Calculated properties

Hg$_{4}$Se$_{3}$Te (No. 156) was studied in PBEsol, where its cell volume per atom equals 30.2 Å3/atom.

Fe$_{3}$Mn (No. 166) was studied in WC, where its mean density of states in a window of roughly ±0.2 eV centred on E$_{F}$ equals 1.171 states/eV per atom, its mean magnitude of the group velocity on the Fermi surface equals 2.898 10⁵ m/s, its spin polarization around the Fermi energy equals 41.66 % and its maximum site-projected spin moment equals 1.922 μB.

Al$_{4}$Ga$_{4}$NP$_{7}$ (No. 8) (+1.2% shear strain between [001] and [010]) was studied in HSE06@PBE, where its computed energy band gap equals 0.90 eV.

Within PBE0, wurtzite SiGe (P63mc) is found to have a computed energy band gap of 1.64 eV. In the lab, Si0.5Ge0.5 (alloy, amorphous) shows an optical gap of 1.45 eV (film, hydrogenated a-Si,Ge:H, about 50 at.% Ge, glow discharge, Tauc plot).